First-principles data

A surface Hf atom (bonded to 6 O, and to N of the adsorbate; 1.5 Å below the adsorbate-free surface's top heavy atom) beside intact adsorbed NEt3 on hydroxylated monoclinic HfO₂(1̄11) surface (2.3 terminal OH/nm², 2.3 bridging OH/nm²) (adsorbed at an areal density of 0.76/nm²) was studied in HSE06 ΔSCF on r2SCAN+rVV10 geometries (remark: its lab check passed, but had no case like this; its calibration, in a metal, may not carry over; less sure for a transition metal in a compound), where its binding energy Eb of the hafnium 4f7/2 level with respect to the vacuum level of the surface without adsorbates (calibrated to one measured line) equals 21.58 eV.